First-principles data

Task: estimate the HSE06 result for a neutral Nb-on-Ta antisite (site 2 of 2) in TaNb2CN2 in P3m1 (48-atom cell).
Answer: electronic DOS in a window of about ±0.4 eV centered on the Fermi energy 0.242 states/eV per atom

Q: What does MACE-MPA-0 (machine-learned potential) give for Co8 Rh1 in I4/mmm, #139?
A: The V/N is 11.4 Å^3/atom.